DFT results

Crystal	Space group	System	Method	Remark	Result
Ba2Se3	P-1, no. 2	-	r²SCAN	-	mean electronic relative permittivity 6.253; long-wavelength refractive index (mean over directions) 2.501
CdZn2Se3	Imm2, no. 44	1 GPa	GGA-PBEsol	doubtful	mean electronic relative permittivity 7.630; long-wavelength refractive index (mean over directions) 2.762
LaLuV2O8	I-4m2, no. 119	-	GGA-PBEsol	-	mean electronic relative permittivity 4.396; mean lattice thermal conductivity at 300 K 3.861 W/(m K); lattice thermal conductivity across the c axis at 300 K 3.638 W/(m K); lattice thermal conductivity along the c axis at 300 K 4.309 W/(m K); mean lattice thermal conductivity at 300 K with a single isotope of each element 3.864 W/(m K); long-wavelength refractive index (mean over directions) 2.097
BeCd4Se5	I-4	-	GGA-PBEsol	doubtful	mean electronic relative permittivity 7.524; long-wavelength refractive index (mean over directions) 2.743
K2Ba2AsP	P-4m2, no. 115	-	r²SCAN	-	mean electronic relative permittivity 5.495; long-wavelength refractive index (mean over directions) 2.344
LiMgSb	P63mc, no. 186	-	EV93	-	mean electronic relative permittivity 10.17; long-wavelength refractive index (mean over directions) 3.189
RbKCl2F2	Cmcm, no. 63	-	r²SCAN	-	mean electronic relative permittivity 2.508; long-wavelength refractive index (mean over directions) 1.584
Cs6OS2	P-3m1, no. 164	-	r²SCAN+D4	-	mean electronic relative permittivity 3.856; long-wavelength refractive index (mean over directions) 1.964; birefringence (extraordinary less ordinary index) 0.012
BeZnCd2S4	P-42m, no. 111	-	PBEsol+D3(BJ)	-	mean electronic relative permittivity 6.087; long-wavelength refractive index (mean over directions) 2.467; birefringence (extraordinary less ordinary index) 0.041
KTlCu4Nb2S8	Pm, no. 6	(100)-plane biaxial strain: +2%	GGA-PBEsol	-	mean electronic relative permittivity 6.184; long-wavelength refractive index (mean over directions) 2.487
ScTaN2O	Pmc21, no. 26	-	r²SCAN+D3(BJ)-ATM	-	mean electronic relative permittivity 7.888; long-wavelength refractive index (mean over directions) 2.808
Mo3WO12	Cm, no. 8	(001)-plane biaxial strain: -2.4%	r²SCAN	doubtful	mean electronic relative permittivity 5.317; long-wavelength refractive index (mean over directions) 2.306
AgAu2TeSe3Br	Cm, no. 8	-	GGA-PBEsol	doubtful	mean electronic relative permittivity 13.89; long-wavelength refractive index (mean over directions) 3.727
Lu3ScSe3O4	Amm2, no. 38	at the lattice parameters of Lu3ScS3O4	r²SCAN	doubtful: the k-mesh, or the interpolation on it, may be too coarse	mean electronic relative permittivity 11.87
Sc4InN5	Immm, no. 71	-	GGA-PBEsol	doubtful	mean electronic relative permittivity 10.30; mean lattice thermal conductivity at 300 K 14.71 W/(m K); mean lattice thermal conductivity at 300 K with a single isotope of each element 14.72 W/(m K); long-wavelength refractive index (mean over directions) 3.209
Ca8SeSTe6	Pmm2, no. 25	-	GGA-PBEsol	-	mean electronic relative permittivity 4.975; long-wavelength refractive index (mean over directions) 2.230